Calculated properties

When the (210) surface plane of rutile PbO<sub>2</sub> is calculated with r2SCAN+rVV10, the surface energy γ is 1.2 J/m².
We ran DFT-r2SCAN on B9 Ru14 (space group P6<sub>3</sub>/mmc) and found that its mass per unit volume is 10.05 g/cm³, its energy above the convex hull of competing phases is 39 meV atom⁻¹, its cohesive energy of the solid is 6.49 eV atom⁻¹ and its density of states at the Fermi level is 0.42 per eV per atom.